{"compound": "Li21Pd16H21", "space_group": "#47", "method": "r²SCAN", "density [g/cm³]": 5.01, "energy above competing phases [meV/atom]": 39, "cohesive energy [eV/atom]": 2.94, "states at Fermi level [per eV per atom]": 0.14}
{"compound": "Na5WSbSe8", "space_group": "#43", "method": "r2SCAN+rVV10", "density [g/cm³]": 4.22, "energy above competing phases [meV/atom]": 42, "cohesive energy [eV/atom]": 3.38}
{"compound": "AlSi4C4N", "space_group": "P3m1", "method": "r²SCAN", "density [g/cm³]": 3.23, "energy above competing phases [meV/atom]": 26, "cohesive energy [eV/atom]": 6.29}
{"compound": "sudburyite (PdSb)", "space_group": "P63/mmc", "system": "(10-11) surface", "method": "r²SCAN", "work function [eV]": 4.71}